First-principles data

Sn on Si's site next to interstitial H in diamond cubic Si in Fd-3m (charge -1, atom: Sn with 4 Si at 2.56 to 2.70 Å, part of the defect) was studied in r2SCAN ΔSCF (remark: such values missed their lab check, which had only other elements; one k-point can split like atoms by about 0.3 eV), where its Sn 3d core-level shift with respect to Sn_Si in the 0 charge state equals -0.71 eV, its Sn 3d BE shift due to initial-state effects, relative to the Sn-on-Si defect at q = 0 equals -0.62 eV and its final-state contribution to the Sn 3d core-level shift relative to Sn on the Si site in charge state 0 equals -0.09 eV.